Simulation summary

| Crystal | Space group | Theory | Result |
|---|---|---|---|
| orthorhombic Ir₂Te₂BrCl | Pmm2, no. 25 | r2SCAN+rVV10 | number of 4p electrons per bromine atom in filled states 5.3; bromine 4p band centre (filled states only, Fermi level at zero) -3.32 eV; number of 3p electrons per chlorine atom in filled states 5.4; chlorine 3p band centre (filled states only, Fermi level at zero) -3.74 eV |
| triclinic C₅H₁₀N₂S₅ | P1̄, no. 2 | r2SCAN+rVV10 | number of 3p electrons per sulfur atom in filled states 4.0; centroid of the occupied S 3p PDOS (E_VBM = 0) -2.28 eV |